DFT results

MoO2_ads on molybdenum (111) by optB88-vdW//rev-vdW-DF2 (remark: the same calculation in rev-vdW-DF2 missed its lab check) => E_ad (negative = bound) -7.26 eV, formation energy (reference species: Mo(s), H2O(g), H2(g)) -3.28 eV